Within r2SCAN+rVV10, Na(110) on BaPd(010), fit 2 is found to have a work of interfacial separation of 0.408 J/m², a closest atomic contact across the interface of 3.11 Å and a work function difference (Na minus BaPd) of 0.763 eV.
Within r2SCAN+rVV10, Pt(111) deposited on paratellurite-structured TeO2(101) (remark: this method failed a lab check: a work of adhesion's change between two substrates) is found to have a work of separation (WoS) of 0.920 J/m², an adhesion energy W_ad (capped at twice the metal's surface energy) of 0.921 J/m² and an angle of contact of 124 °.
OsAs2(101) on RuAs2(101) was studied in r2SCAN+rVV10, where its work of interfacial separation equals 3.44 J/m², its closest atomic contact across the interface equals 2.47 Å and its potential step due to the interface dipole equals 0.0694 eV.
Within r2SCAN+rVV10, Pm-3m YZn(100) on Im-3m W(100) is found to have a work of interfacial separation of 4.32 J/m², a closest atomic contact across the interface of 2.55 Å and a work function difference (YZn minus W) of -0.145 eV.
Within r2SCAN+rVV10, P63mc CdS(0001)A on R-3m Sb2Te3(0001) is found to have a work of interfacial separation of 0.176 J/m², a closest atomic contact across the interface of 2.44 Å and a potential step due to the interface dipole of 0.304 eV.
Within r2SCAN+rVV10, Pt(111) on Pd3P2S8(0001) (remark: this method failed a lab check: work of separation) is found to have a work of interfacial separation of 1.64 J/m².
Within r2SCAN+rVV10, I4/mmm Cs2HgO2(101) on Pnma SrHfO3(010) is found to have a work of interfacial separation of 1.07 J/m², a closest atomic contact across the interface of 2.12 Å and a potential step due to the interface dipole of -3.08 eV.
Within r2SCAN+rVV10, AlInP2(001) [zincblende (100)] on BaGeO3(001) is found to have a work of interfacial separation of 0.818 J/m², a closest atomic contact across the interface of 2.16 Å and a potential step due to the interface dipole of 1.82 eV.
Within r2SCAN+rVV10, P-3m1 MgI2(0001) on Pm-3m BaSnO3(100) is found to have a work of interfacial separation of 0.309 J/m², a closest atomic contact across the interface of 3.36 Å and a potential step due to the interface dipole of -0.431 eV.
CaTiO3(100) on GaSb(110) was studied in r2SCAN+rVV10, where its work of interfacial separation equals 0.407 J/m², its closest atomic contact across the interface equals 1.94 Å and its potential step due to the interface dipole equals -0.863 eV.
Pt(100) on FeAs2(101) was studied in r2SCAN+rVV10 (remark: this method failed a lab check: work of separation), where its work of interfacial separation equals 3.37 J/m².
Rh(111) deposited on fluorite-structured CdF2(110) was studied in r2SCAN+rVV10 (remark: this method failed a lab check: a work of adhesion's change between two substrates), where its work of separation (WoS) equals 1.19 J/m², its adhesion energy W_ad (capped at twice the metal's surface energy) equals 1.19 J/m² and its angle of contact equals 124 °.